r2SCAN, with independent particles gives tetragonal FeLaGe3 in I4mm an optical constant k of the film at 365 nm of 2.77 and a 365 nm refractive index (RI) of the film of 2.90. r²SCAN gives tetragonal BeCN2 in I-4m2 a density ρ of 2.15 g/cm3, an energy relative to competing phases of 57 meV/atom and an energy of cohesion of 5.79 eV/atom. a fit to the RPA's screening (on r2SCAN's bands) gives rhombohedral GaIn3O6 in R-3 a range-separation parameter μ of 1.41 Å⁻¹. r2SCAN+rVV10, from the optical spectrum predicts that hexagonal MnNi2Te3 in P63/mmc has a free-carrier plasma frequency ω_p of 1.89 eV. Meep, on r2SCAN+rVV10 predicts that cubic PtSbTe in P213 has an extinction ratio of the wire grid at 248 nm of 26.4 dB and a pass-axis transmittance of the wire grid at 248 nm of 47 %. r2SCAN+rVV10 predicts that the (210) face of CsCl-type ZnZr has a γ_surf of 2.2 J/m^2. HSE06 with spin-orbit coupling where it matters, averaged at 300 K, over all directions gives Ag2TeO3 in P21/c an avg. m_h* at the HSE06 level of 3.09 m_e. r²SCAN gives hexagonal Pt3Pa in P63/mmc a computed E_g of 0.0 eV. r2SCAN+rVV10 gives high-pressure monoclinic NbS3 a total magnetic moment per atom of 0.0 μ_B/atom. HSE06 predicts that orthorhombic Zn2MgTe3 in Imm2 (temperature: 300) has a lattice thermal conductivity along the c axis at room temperature (BTE, HSE06) of 13.06 W/(m K). r2SCAN+rVV10 gives orthorhombic PtK2Se2 in Immm a density ρ of 5.43 g/cm3, an energy relative to competing phases of -98 meV/atom and an energy of cohesion of 3.74 eV/atom. r²SCAN predicts that tetragonal Zr3SiO8 in I-42m has a largest e_33 over all crystal orientations of 2.62 C m⁻², a maximum piezoelectric voltage constant g_33 of 208.5 mV m/N, a hydrostatic charge constant (d_h) of 0.0 pC/N, a maximum thickness-mode coupling k_t² for longitudinal bulk acoustic waves of 11.6 %, a max. thickness-shear k² of 85.5 % and a highest e31,f of a substrate-clamped film of 9.99 C m⁻². r²SCAN predicts that the (100) face of monoclinic ZnRh4Si2 in C2/m has a γ_surf of 1.6 J/m^2. HSE06 predicts that rhombohedral Mg4TeSe3 in R3m has a computed E_g of 2.4 eV. r2SCAN+rVV10 gives the (20-1) surface of Ag2Ga2Te3S in C2 a γ_surf of 0.5 J/m^2. ensemble Monte Carlo (on r2SCAN's valleys corrected by HSE06) gives Ag2MgGeS4 in I-4 an average electron velocity over the first 50 nm at 100 kV/cm of 1.91 10⁷ cm/s and a v_drift (electrons, F = 100 kV/cm) of 1.43 10⁷ cm/s. HSE06 gives orthorhombic ZnMg2Te3 in Cmc21 a computed E_g of 3.0 eV. r²SCAN predicts that the (021) face of orthorhombic Mn2Cu3Ba4O4S4 in Ibam has a γ_surf of 0.7 J/m^2. r²SCAN gives the (001) face of monoclinic TaAgSr2O6 in P21/m (remark: may be polar) a γ_surf of 1.0 J/m^2. r2SCAN+D4 predicts that trigonal Sb3TeSe2 in P-3m1 has a B_0 of 32 GPa. r²SCAN gives the (101) surface of RbIn3O5 in Pnma an E_vac − E_VBM of 4.7 eV. In experiments on BiLi (P4/mmm), the density is 7.43 g/cm³ (tetragonal, X-ray). r2SCAN+rVV10 gives CuAu-type BiLi a density ρ of 7.63 g/cm3, an energy relative to competing phases of 11 meV/atom, an energy of cohesion of 2.49 eV/atom and a DOS(E_F) of 0.31 per eV per atom. r²SCAN predicts that orthorhombic CuNbGe in Pnma has a volume of 15 Å³/atom. Boltzmann equation in r2SCAN gives Zn2SiO5 in Imm2 a wave-like tunneling fraction of the lattice thermal conductivity at room temperature from the Boltzmann transport equation with r2SCAN of 3.79 %, a κ_L,max/κ_L,min at room temperature (r2SCAN, BTE) of 1.29, a minimum over directions of the r2SCAN lattice thermal conductivity (LTC) at room temperature of 5.82 W/(m K), a mean phonon Γ/ω at room temperature (r2SCAN BTE) of 2.26 % and a BTE-calculated mean phonon thermal conductivity κ_ph at room temperature using the r²SCAN functional of 6.83 W/(m K).